First-principles data

| formula | system | theory | remark | Bader charge of Li (at the easiest hop's saddle) [e] | Bader volume of Li (at the easiest hop's saddle) [Å³] | magnetic moment of Li (at the easiest hop's saddle) [μB] | distance from Li to its nearest atom (at the easiest hop's saddle) [Å] |
|---|---|---|---|---|---|---|---|
| added Li atom in a-Ru70Ta30 | relaxed from the largest voids, mean over sites | r2SCAN | a learned potential made the glass | 0.80 | 2.6 | 0 | 2.26 |